In the lab, CaSnO3 (Pnma) shows a band gap of 4.4 eV (orthorhombic perovskite). DD-r2SCANH with spin-orbit coupling predicts that orthorhombic CaSnO<sub>3</sub> (space group Pnma, #62) has a calculated band gap of 5.39 eV.
HSE06 predicts that monoclinic SrBiSe<sub>2</sub>F (space group P2<sub>1</sub>/m, #11) has a calculated band gap of 0.98 eV.
HSE06 gives tetragonal Ga<sub>2</sub>GeO<sub>5</sub> (space group I4<sub>1</sub>/amd, #141) a calculated band gap of 4.32 eV.
r2SCANh gives triclinic Mg<sub>4</sub>TiN<sub>4</sub> (space group P-1, #2) a calculated band gap of 2.87 eV.